Computed values

Calculations on Cs2Mg2Se2S [I4/mmm] with HSE06 yield a ΔHf of -1.3 eV/atom.
Calculations on monoclinic CsSr3Nb8O16 [P21/m, No. 11] with r²SCAN yield a ΔHf of -2.8 eV/atom.
Calculations on cubic Al4BiSb3 [P-43m, No. 215] with r²SCAN+rVV10 yield a ΔHf of -0.2 eV/atom.
Calculations on tetragonal AgScHfSe4 [P4122, No. 91] with HSE06 yield a ΔHf of -1.4 eV/atom.
With r²SCAN+rVV10, we obtain for Ba3Ni2C6 [R-3m] a ΔHf of 0.0 eV/atom.
Calculations on triclinic Ba24In15AsP32 [P1, No. 1] with HSEsol yield a ΔHf of -0.9 eV/atom.
With r²SCAN+rVV10, we obtain for Ca2La3Si3 [P63/mcm] a ΔHf of -0.7 eV/atom.
With r²SCAN+rVV10, we obtain for rhombohedral ordered Ge0.125Si0.875 [R-3m, No. 166] a ΔHf of 0.0 eV/atom.
With r²SCAN+U+rVV10, we obtain for triclinic Mo9O23F8 [P1, No. 1] a ΔHf of -2.0 eV/atom.
With r²SCAN+rVV10, we obtain for InGa3Sb3As [P63mc] a ΔHf of -0.2 eV/atom.
With HSE06, we obtain for ZnHfO3 [R-3c] a ΔHf of -2.7 eV/atom.
With r²SCAN, we obtain for pyrochlore La2Hf2O7 a ΔHf of -3.9 eV/atom.
Calculations on Ti4Al2C3 [P-3m1] with r²SCAN yield a ΔHf of -0.8 eV/atom.
Calculations on triclinic RbTl3Ca8CoTa10NbO39 [P1, No. 1] with r²SCAN yield a ΔHf of -3.0 eV/atom.
With r²SCAN, we obtain for monoclinic CsSrHf6N9 [C2, No. 5] a ΔHf of -1.7 eV/atom.
Calculations on triclinic Na2Mo3Te4 [P-1, No. 2] with r²SCAN yield a ΔHf of -0.5 eV/atom.
With HSEsol, we obtain for monoclinic Mg14Cd7Zn14GeSe34 [Cm, No. 8] a ΔHf of -1.0 eV/atom.
With HSEsol, we obtain for rhombohedral Ba4Ga2TiTeO12 [R-3m, No. 166] a ΔHf of -2.5 eV/atom.
With B3LYP, we obtain for CaSnO3 [R-3] a ΔHf of -2.4 eV/atom.
Calculations on orthorhombic AgSbS2 [Pnma, No. 62] with r²SCAN+D4 yield a ΔHf of -0.3 eV/atom. Experimentally, AgSbS2 (phase not stated) has a formation enthalpy of -103 kJ/mol (298 K, EMF).
Calculations on monoclinic Fe7Co12Si5 [C2/m, No. 12] with r²SCAN yield a ΔHf of -0.4 eV/atom.
Calculations on KMg2V4Si8O24 [P2/m] with r²SCAN yield a ΔHf of -2.9 eV/atom.
With r²SCAN+rVV10, we obtain for orthorhombic CsVS3 [Immm, No. 71] a ΔHf of -1.1 eV/atom.
Calculations on monoclinic Ba3IrO6 [C2/m, No. 12] with r²SCAN yield a ΔHf of -2.2 eV/atom.